DFT results

LiCaZn3Al4 [P4/mmm, tetragonal], spin-orbit: if heavy
functional: r2SCAN
r2SCAN resistivity of a square wire of width 8 nm at room temperature, including any spin-orbit correction: 31.6 μΩ-cm

MgSnSbAs [I212121], wavelength: 850, thickness: 1000, diameter: 20, bias: 1, gap: HSE06, bands: hse06, electron mobility: 4241, hole mobility: 324
functional: a device simulation on DFT inputs
remark: with an input set by hand
μ_n (photodiode): 4241.0 cm2/V·s
hole mobility in the photodiode: 324.0 cm2/V·s

tetragonal TlInSe2 [I4/mcm, tetragonal]
functional: HSE06
calculated minimum direct band gap: 1.10 eV
calculated band gap with SOC: 0.89 eV
measured: smallest direct gap = 1.36 eV (TlSe type, single crystal, forbidden direct transition, extrapolated to zero pressure, optical absorption), band gap = 1.1 eV

Fe5RhO9 [P3c1, trigonal]
functional: r2SCAN
magnetic moment: 0.00 μB per atom

Ba2Ti2O5 [P4/mmm, tetragonal]
functional: r2SCAN, from the optical spectrum
Drude plasma energy ħω_p: 1.74 eV

NaCa2PbSe3Br [Pmmm, orthorhombic]
functional: r2SCAN
magnetic moment: 0.00 μB per atom

Ba4Al6O13 [I-43m], temperature: 1000, phases: crystal
functional: r2SCAN
DFT-MD volume of the crystalline solid at 1000 K: 17.89 A^3/atom

LiGa2AlTe3 [P2/c, monoclinic]
functional: r2SCAN+rVV10 with independent particles and HSE06's gap
high-frequency dielectric constant ε_∞ in the independent-particle approximation: 8.56
theoretical maximum solar cell efficiency for a film 500 nm thick: 18.9 %
absorption coefficient at 589 nm: 10.16 per μm